formula, system, method, remark, "B 1s binding energy (referenced to the vacuum level of the adsorbate-free surface, calibrated to one measured line) [eV]"
bare Cu2O(111), "B atom (in B2H6; bonded to 4 H, and to Cu of the surface) of reacted B2H6 (rearranged), coverage 0.81 per nm²", PBEsol ΔSCF on r2SCAN+rVV10 geometries, "its lab check passed, but had no case like this; another termination may be more stable; the surface is metastable, as it has a lower form; includes a rearrangement of the slab; other products may be lower", 193.91